When a substrate-free ZrO2 film 6 cation layers thick, cut parallel to the (001) plane of the monoclinic P21/c crystal (2×1 cell, bare, 2 La_Zr + 1 V_O per 54 Å² cell, dopants in the second cation layer) is calculated with r2SCAN+rVV10 (remark: not checked against measurements; includes a lasting rearrangement of the host), the mean effective coordination number of La is 6.4, the mean bond length of La is 2.425 Å, the mean Bader charge of La is 2.18 e, the shortest distance from La to La is 4.72 Å, the shortest distance from La to O vacancy is 1.98 Å and the mean change in the bond vectors far from the dopants is 0.02 Å. When an unsupported 7-cation-layer slab model of the (0001) surface of α-Al2O3 (corundum, R-3c) (2×2 surface cell of 78 Å² with 1 La on Al sites in the second cation layer from the surface, unterminated, Miller indices referred to a 4.8 × 4.8 × 13.0 Å cell) is calculated with r2SCAN+rVV10 (remark: not checked against measurements), the mean effective coordination number of La is 3.0, the mean bond length of La is 2.152 Å, the mean Bader charge of La is 2.11 e and the mean change in the bond vectors far from the dopants is 0.00 Å. When an isolated slab with 6 metal-atom layers built from bulk P42/nmc HfO2 in the (101) orientation (indexed on a 3.6 × 3.6 × 5.2 Å cell, with 2 H2O taken up on each face, doped with 2 La for Hf and 1 O vacancy per 45 Å² cell, dopants in the outermost cation layer at the face with the lower vacuum level before doping) is calculated with r2SCAN+rVV10 (remark: not checked against measurements; includes the doped film's leaving its phase; includes a lasting rearrangement of the host), the mean effective coordination number of La is 6.95, the mean bond length of La is 2.476 Å, the mean Bader charge of La is 2.19 e, the shortest distance from La to La is 3.48 Å, the shortest distance from La to O vacancy is 3.91 Å and the mean change in the bond vectors far from the dopants is 0.20 Å.